We ran r2SCAN on EuFeOSe (P4/nmm) and found that its volume-normalized absorption cross section of a small nanosphere in water (400–700 nm) is 12 μm²/μm³ and its volume-normalized absorption cross section of a small nanosphere in water (700–1350 nm) is 4.2 μm²/μm³.
We ran r2SCAN on BaYPd2As2 (P-3m1) and found that its volume-normalized absorption cross section of a small nanosphere in water (400–700 nm) is 21 μm²/μm³ and its volume-normalized absorption cross section of a small nanosphere in water (700–1350 nm) is 8.1 μm²/μm³.
When ZrCu$_8$In$_3$ (R3m) is calculated with r2SCAN, the volume-normalized absorption cross section of a small nanosphere in water (400–700 nm) is 14 μm²/μm³ and the volume-normalized absorption cross section of a small nanosphere in water (700–1350 nm) is 2.8 μm²/μm³.
When Ni$_3$InAs (Pmmn) is calculated with r2SCAN, the volume-normalized absorption cross section of a small nanosphere in water (400–700 nm) is 18 μm²/μm³ and the volume-normalized absorption cross section of a small nanosphere in water (700–1350 nm) is 6.1 μm²/μm³.
We ran r2SCAN on ThCu$_2$Si$_2$ (I4/mmm) and found that its volume-normalized absorption cross section of a small nanosphere in water (400–700 nm) is 11 μm²/μm³ and its volume-normalized absorption cross section of a small nanosphere in water (700–1350 nm) is 5.5 μm²/μm³.
When MnPd$_2$Cu (P4/mmm) is calculated with r2SCAN, the volume-normalized absorption cross section of a small nanosphere in water (400–700 nm) is 13 μm²/μm³ and the volume-normalized absorption cross section of a small nanosphere in water (700–1350 nm) is 5.8 μm²/μm³.
We ran r2SCAN on Hf2ZrSb (Cmcm) and found that its volume-normalized absorption cross section of a small nanosphere in water (400–700 nm) is 15 μm²/μm³ and its volume-normalized absorption cross section of a small nanosphere in water (700–1350 nm) is 4.0 μm²/μm³.
When Mg$_6$Pt$_5$Cu (P2/m) is calculated with r2SCAN, the volume-normalized absorption cross section of a small nanosphere in water (400–700 nm) is 19 μm²/μm³ and the volume-normalized absorption cross section of a small nanosphere in water (700–1350 nm) is 4.2 μm²/μm³.
We ran r2SCAN on CaNi4SbP2 (P4/mmm) and found that its volume-normalized absorption cross section of a small nanosphere in water (400–700 nm) is 21 μm²/μm³ and its volume-normalized absorption cross section of a small nanosphere in water (700–1350 nm) is 9.1 μm²/μm³.
When Ca$_3$Au$_4$Ge$_2$ (C2/m) is calculated with r2SCAN, the volume-normalized absorption cross section of a small nanosphere in water (400–700 nm) is 23 μm²/μm³ and the volume-normalized absorption cross section of a small nanosphere in water (700–1350 nm) is 5.9 μm²/μm³.
We ran r2SCAN on MgZr$_4$Ag (P4/mmm) and found that its volume-normalized absorption cross section of a small nanosphere in water (400–700 nm) is 13 μm²/μm³ and its volume-normalized absorption cross section of a small nanosphere in water (700–1350 nm) is 4.3 μm²/μm³.
We ran r2SCAN on CaPtSi (P2$_1$/c) and found that its volume-normalized absorption cross section of a small nanosphere in water (400–700 nm) is 19 μm²/μm³ and its volume-normalized absorption cross section of a small nanosphere in water (700–1350 nm) is 4.3 μm²/μm³.